HNMe2 adsorbed on Ir(111), with a quarter layer of O in fcc hollows (2×2), intact molecule, surface coverage 0.98 nm^-2 | vdW-DF2 | shortest bond from adsorbate N to surface Ir: 2.34 Å